Calculated properties

LDA gives ZnRh4Sc2Ge (#166) (remark: doubtful: it includes the strain energy of another functional's geometry) a formation energy of -0.89 eV/atom.
vdW-DF2 gives La5AgSe8 (I-4) (remark: doubtful: it includes the strain energy of another functional's geometry) a formation energy of -1.85 eV/atom.
PBEsol predicts that AgSrGe3 (#107) has a formation energy of -0.34 eV/atom.
PBEsol gives Li3NaK8P4 (#44) a formation energy of -0.32 eV/atom.
revTPSS gives SnFe2 (#164) (remark: doubtful: it includes the strain energy of another functional's geometry) a formation energy of 0.12 eV/atom.
PBEsol predicts that Al2MnFe (#123) has a formation energy of -0.30 eV/atom.
r2SCAN gives Mg4YLaCa2Si4 (#12) a formation energy of -0.45 eV/atom.
mBEEF gives InAl3La4O12 (#2) (remark: doubtful: it includes the strain energy of another functional's geometry) a formation energy of -3.37 eV/atom.